Simulation summary

NbRu₂Zn (space group No. 71) by r2SCAN meta-GGA => lattice parameter along the a axis 4.345 Å, lattice parameter b 4.348 Å, c 6.142 Å, density 10.32 g/cm^3, nearest-neighbor distance averaged over all atoms 2.660 Å, average distance d_avg from Nb to the 8 nearest atoms 2.661 Å